Calculations on CH adlayer on Al-terminated D0_23 ZrAl3(110) (in-plane cell area 1.47 nm²) with rev-vdW-DF2 yield a Φ at 0.7 adsorbates per nm² of 4.21 eV, a Bader net charge per adsorbed species (mean) at 0.7/nm² of -1.95 e, a Φ at 4.1 adsorbates per nm² of 4.19 eV, a Φ at 6.1 adsorbates per nm² of 4.05 eV and a Φ at 8.2 adsorbates per nm² of 3.96 eV. With rev-vdW-DF2//r2SCAN+rVV10, we obtain for Rh(111) slab, initially bare, with N surface coverage of 1.3 atoms per square nanometre (surface area of 0.75 nm² per cell) (remark: its electronic state is in doubt; r2SCAN+rVV10 missed its lab check on level shifts; r2SCAN+rVV10's magnetism here may be an artefact) a work function of 5.54 eV and a Δφ vs. the unmodified surface of 0.10 eV. With r2SCAN+rVV10, we obtain for Ta(110) slab, initially bare, with O surface coverage of 26.1 atoms per square nanometre (surface area of 0.92 nm² per cell) (remark: a rebuilt layer, which a real surface needn't reach; this method missed its lab check on level shifts) a work function of 5.05 eV and a Δφ vs. the unmodified surface of 0.11 eV. With rev-vdW-DF2//r2SCAN+rVV10, we obtain for reconstructed clean C54-TiSi2(001) after adsorption of 23.0 O per nm² (surface area of 1.57 nm² per cell) (remark: a rebuilt layer, which a real surface needn't reach) a work function of 4.82 eV and a Δφ vs. the unmodified surface of 0.23 eV.